Simulation summary

[r2SCAN] La2Cu2In (space group Cmmm): interband ε_2 at 3 eV = 9.8, interband ε_2 at 5 eV = 6.2
[r2SCAN] Mn2FeRh (space group I-4m2, tetragonal): interband ε_2 at 0.5 eV = 6.7, interband ε_2 at 0.75 eV = 41, interband ε_2 at 1 eV = 33, interband ε_2 at 1.25 eV = 45, interband ε_2 at 1.5 eV = 41, interband ε_2 at 2 eV = 25
[r2SCAN] Ce6Pd6P17 (space group I-43m): interband ε_2 at 0.5 eV = 14, interband ε_2 at 0.75 eV = 9.1, interband ε_2 at 1 eV = 8.7, interband ε_2 at 1.25 eV = 8.7, interband ε_2 at 1.5 eV = 13, interband ε_2 at 2 eV = 15
[r2SCAN] L21 YPd2In: interband ε_2 at 3 eV = 5.7, interband ε_2 at 5 eV = 6.9
[r2SCAN] CaPd2Zn4 (space group P42/mnm): interband ε_2 at 0.5 eV = 50, interband ε_2 at 0.75 eV = 20, interband ε_2 at 1 eV = 16, interband ε_2 at 1.25 eV = 15, interband ε_2 at 1.5 eV = 12, interband ε_2 at 2 eV = 14
[r2SCAN] Li2Ca3Al (space group P-3m1, trigonal): interband ε_2 at 3 eV = 4.8, interband ε_2 at 5 eV = 2.2
[r2SCAN] La3Pt5Si (space group Imma, orthorhombic): interband ε_2 at 0.5 eV = 62, interband ε_2 at 0.75 eV = 42, interband ε_2 at 1 eV = 36, interband ε_2 at 1.25 eV = 28, interband ε_2 at 1.5 eV = 23, interband ε_2 at 2 eV = 19
[r2SCAN] LaZnGa6 (space group P4/mmm, tetragonal): interband ε_2 at 3 eV = 21, interband ε_2 at 5 eV = 6.6
[r2SCAN] CaMg2Rh (space group Cmcm): interband ε_2 at 0.5 eV = 111, interband ε_2 at 0.75 eV = 46, interband ε_2 at 1 eV = 26, interband ε_2 at 1.25 eV = 20, interband ε_2 at 1.5 eV = 19, interband ε_2 at 2 eV = 13
[r2SCAN] BaCa2Ag2 (space group P21/m, monoclinic): interband ε_2 at 0.5 eV = 53, interband ε_2 at 0.75 eV = 41, interband ε_2 at 1 eV = 31, interband ε_2 at 1.25 eV = 23, interband ε_2 at 1.5 eV = 16, interband ε_2 at 2 eV = 7.7
[r2SCAN] VMn2Co5 (space group I4/mmm, tetragonal): interband ε_2 at 3 eV = 20, interband ε_2 at 5 eV = 6.4
[r2SCAN] La2PtAgGe4 (space group Amm2, orthorhombic): interband ε_2 at 0.5 eV = 61, interband ε_2 at 0.75 eV = 52, interband ε_2 at 1 eV = 41, interband ε_2 at 1.25 eV = 31, interband ε_2 at 1.5 eV = 22, interband ε_2 at 2 eV = 17